| Formula | Space group | System | experimental value | Functional | Result |
|---|---|---|---|---|---|
| wurtzite indium antimonide | - | -1% (11-20) biaxial strain | - | MACE-MPA-0 (machine-learned potential) | lowest zone-centre optic mode frequency (negative when imaginary) 34.26 cm^-1 |
| CaTiO2Se | P4/mmm | - | - | GGA-PBE | lowest zone-centre optic mode frequency (negative when imaginary) -326.8 cm^-1 |
| AlB<sub>2</sub> (aluminum diboride) | P6/mmm | - | - | WC | lowest zone-centre optic mode frequency (negative when imaginary) 305.9 cm^-1 |
| InGa2AlSb4 | Pmm2 | at 4 GPa | - | PET-OMat-S (machine-learned potential) | lowest zone-centre optic mode frequency (negative when imaginary) 31.49 cm^-1 |
| Cd5Se4Te | Imm2 | - | - | Stillinger-Weber (force field) | lowest zone-centre optic mode frequency (negative when imaginary) 55.56 cm^-1 |
| rutile TiO2 | P42/mnm | -0.5% biaxial strain in the (001) plane | unstrained TiO2 (rutile, P42/mnm): electronic permittivity = 7 (single crystal, direction not clearly stated), refractive index = 2.7 (visible), size of the birefringence = 0.279 (single crystal, at 650 nm) | r²SCAN | lowest zone-centre optic mode frequency (negative when imaginary) 81.13 cm^-1; one-third of the trace of the high-frequency dielectric tensor 7.018; n<sub>∞</sub> (orientational average) 2.649; birefringence (n<sub>e</sub> − n<sub>o</sub>) 0.215 |
| In<sub>2</sub>CS | P3m1 | - | - | DFT-LDA | lowest zone-centre optic mode frequency (negative when imaginary) 65.78 cm^-1 |
| AlGa<sub>7</sub>PAs<sub>7</sub> | Cm | - | - | MACE-MPA-0 (machine-learned potential) | lowest zone-centre optic mode frequency (negative when imaginary) 51.21 cm^-1 |
| α-cristobalite germanium dioxide | - | - | - | GGA-PBE | lowest zone-centre optic mode frequency (negative when imaginary) 64.81 cm^-1 |
| HfZr<sub>3</sub>N<sub>4</sub> | Pm-3m | - | - | SevenNet-0 (machine-learned potential) | lowest zone-centre optic mode frequency (negative when imaginary) 50.65 cm^-1 |
| NiAs-type titanium monosulfide | - | ε<sub>biax</sub> = +2.25% in the (0001) plane, all other strains zero | - | PET-OMAD-S (machine-learned potential) | lowest zone-centre optic mode frequency (negative when imaginary) 222.8 cm^-1 |
| SiO<sub>2</sub> (silica) | P6<sub>3</sub>22 | +2.4% (0001) biaxial strain | - | non-SCC DFTB (tight binding) | lowest zone-centre optic mode frequency (negative when imaginary) -44.11 cm^-1 |